Simulation summary

| crystal | space group | system | theory | remark | result |
|---|---|---|---|---|---|
| Zr3In2Al | #123 | H_i[0], vs. pure elements, 24 atoms/cell | PET-OMat-S (machine-learned potential) | - | defect formation energy -0.1 eV |
| Ba4Ta2O9 | #176 | Sc_Ta, 1 out of 4 | r2SCAN | - | total spin moment per cell 2 μB; maximum local spin moment 0.415 μB |
| ZrPtAl | P-62m | - | r2SCAN | - | heat of formation -1.1 eV atom⁻¹ |
| FeNi5 (0 1 0) | #65 | 20.8 Å thick | r2SCAN | - | WF 4.7 eV |
| Hf3Zr2CN4 | #139 | - | PET-OMAD-S (machine-learned potential) | - | K0 251 GPa |
| Mn2GeI6 | #162 | nanosheet, 1 monolayer | r2SCAN+rVV10 | not the ground state | E_vac − E_CBM 3.5 eV |
| NbIrCuAl | #216 | - | HSE06 | - | calculated VBM–CBM gap 0.5 eV |
| NiCuAl (1 1 0) | #107 | 8.2 Å thick | PBEsol | - | DOS within ~0.2 eV of EF 0.482 states/eV per atom |
| Ti3MnRh4 | #123 | V_Ti[0] (next to 4 Mn, 8 Rh and 2 Ti), 32-atom simulation cell | PBEsol | not the ground state | mean outward relaxation of the nearest neighbours around the defect -0.003 Å; largest atomic shift in the host crystal 0.111 Å |
| Ba2InO3Br (1 0 0) | #129 | 10.6 Å thick | PET-OMat-S+D3(BJ) (machine-learned potential) | - | surface energy per unit area 0.8 J/m^2 |
| Hf2SSe3 | #31 | nanosheet, layer count 3 | LDA | doubtful | ionization potential (IP) 5.7 eV |
| IrNi4 | I4/m | (110) surface, 11.9 Å film | HSE06 | doubtful | WF 4.3 eV |
| Sn5Ge7Si4 | #156 | Sb_Sn (next to 3 Si and 1 Sn), 1 out of 15 | r2SCAN+rVV10 | - | substitutional energy 0.8 eV |
| β1-Cu3Al | - | Fe_Al, 1 out of 8 | r2SCAN | doubtful | substitutional energy 1.6 eV |
| Ga3AlAs4 | #156 | Te_As (site 6 of 8), 1 out of 24 | PET-OMAD-S+D3(BJ) (machine-learned potential) | - | substitutional energy 0.3 eV |
| Cu2MnGaSe4 | #121 | Ga_Cu[0], 32-atom simulation cell | HSE06 | - | total spin moment per cell 18 μB; maximum local spin moment 4.438 μB |
| Mg2PbSnS4 | P2/m | neutral Mg vacancy (site 2 of 2), 32-atom cell, from the pure elements | SevenNet-l3i5+D3(BJ) (machine-learned potential) | - | defect formation energy 3.0 eV |
| Au4AgCu2Sn5 | P3m1 | neutral Ag-on-Sn antisite (site 5 of 5), 36-atom cell, from the pure elements | HSE06 | doubtful: it includes the strain energy of another functional's geometry | defect formation energy 0.5 eV |
| RbInPo (0 0 1) | #63 | 13.8 Å thick | PBEsol | - | ionization potential (IP) 3.4 eV |
| Co3Al2Si | #123 | Ga_Al, 1 out of 8 | HISS | - | DOS within ~0.4 eV of EF 0.244 states/eV per atom; spin polarization ratio near the Fermi energy -4.73 %; total spin moment per cell 8.566 μB; maximum local spin moment 1.069 μB |
| YIrAl4Si2 | #123 | Ge_Al, 1 out of 16 | PBEsol | - | DOS within ~0.4 eV of EF 0.318 states/eV per atom |
| YAu2 | I4/mmm | - | HSE06 | - | DOS within ~0.4 eV of EF 0.303 states/eV per atom |
| Mo3S3SeTe2 | #8 | nanosheet, 1 monolayer | HSE06+D3 | doubtful | E_vac − E_CBM 3.3 eV |
| NaCu3ZrSe2S2 | #35 | - | evGW@r2SCAN | - | calculated VBM–CBM gap 2.4 eV |